| crystal | space group | system | functional | remark | total-energy difference E − E(ordered R3) [meV/atom] |
|---|---|---|---|---|---|
| HfTiSnS6 | R-3 | R-3 order with 0% unlike pairs | r2SCAN+D3(BJ) | - | 4.511 |
| ScIn3S6 | R-3 | - | DFT-LDA | doubtful: it includes the strain energy of another functional's geometry | -11.18 |
| ordered Si0.5Ge0.5SbSe3 | R-3 | R-3 atomic arrangement with 100% mixed pairs | PBEsol+D3(BJ) | doubtful: it includes the strain energy of another functional's geometry | 0.346 |